1. Y2MgCa [P4mm], neutral vacancy on the Y sublattice (next to 4 Ca and 8 Y), 32-atom supercell: r2SCAN meta-GGA mean radial shift ⟨Δr⟩ of the defect's first neighbours (negative if inward) 0.018 angstrom, greatest distance moved by any host atom 0.094 angstrom
2. Al2CoHf [P4/mmm], neutral vacancy on the Co sublattice, 32-atom supercell: r2SCAN meta-GGA (remark: doubtful) mean radial shift ⟨Δr⟩ of the defect's first neighbours (negative if inward) -0.040 angstrom, greatest distance moved by any host atom 0.082 angstrom
3. Zr3Ta3Al2C4 [P3m1], neutral Ta vacancy (site 1 of 3), 36-atom cell: GGA-PBEsol mean radial shift ⟨Δr⟩ of the defect's first neighbours (negative if inward) 0.091 angstrom, greatest distance moved by any host atom 0.103 angstrom
4. ordered In0.125Ga0.25Al0.625N [P-4m2], neutral vacancy on the N sublattice (next to 2 Al, 1 Ga and 1 In), 32-atom supercell: HSE06 hybrid DFT mean radial shift ⟨Δr⟩ of the defect's first neighbours (negative if inward) -0.039 angstrom, greatest distance moved by any host atom 0.321 angstrom